Calculated properties

Formula & Symmetry & Theory & Remark & Formation energy [eV per atom] \\
\hline
Ti$_{3}$TaIn$_{2}$ intermetallic & P$\bar{3}$m1, #164 & PBEsol & - & -0.2 \\
yttrium silver fluoride (YAgF$_{4}$) & P4/mmm, #123 & PET-MAD-S 1.6 (machine-learned potential) & - & -3.4 \\
Mg2Hg2Se3Te & P3m1 & HSE06 & - & -0.8 \\
Pd$_{9}$In$_{2}$Sn intermetallic & P$\bar{3}$m1, #164 & revTPSS & doubtful: it includes the strain energy of another functional's geometry & -0.5 \\
SiGeS2Se2 & Imma & SevenNet-l3i5+D3(BJ) (machine-learned potential) & doubtful: it relaxed to a cell whose proportions differ from the given one's by over 8% & -0.4 \\
strontium zinc nitride (Sr$_{3}$ZnN) & Pm$\bar{3}$m, #221 & PBEsol+D3(BJ) & doubtful: it includes the strain energy of another functional's geometry & -0.4 \\
ordered Mg$_{0.25}$Cd$_{0.25}$Hg$_{0.5}$Se & I$\bar{4}$2m, #121 & HSE06 & - & -0.7 \\
cobalt zirconium fluoride (CoZrF$_{6}$) & R$\bar{3}$, #148 & LDA & doubtful: it includes the strain energy of another functional's geometry & -3.1 \\
TiNb2B4 & Immm & r2SCAN & - & -1.0 \\
Zr$_{2}$AuAl$_{2}$ intermetallic & P4/mbm, #127 & N12 & - & -0.6 \\
In3Ga2AlAs6 & Pmm2 & PBEsol & - & -0.3 \\
barium copper arsenide (BaCu$_{4}$As$_{2}$) & Cmmm, #65 & HSE06 & - & -0.5 \\
tungsten phosphide (WP) & P$\bar{6}$m2, #187 & HSE06 & doubtful: it includes the strain energy of another functional's geometry & -0.4 \\
TiTaNb$_{2}$ intermetallic & Pmmm, #47 & LDA & - & 0.0 \\
titanium manganese germanide (Ti$_{7}$MnGe$_{4}$) & C2/m, #12 & LDA & doubtful: it includes the strain energy of another functional's geometry & -0.7 \\
sodium platinum iodide (Na$_{2}$PtI$_{6}$) & R$\bar{3}$, #148 & PET-MAD-S 1.6+D3(BJ) (machine-learned potential) & - & -1.0 \\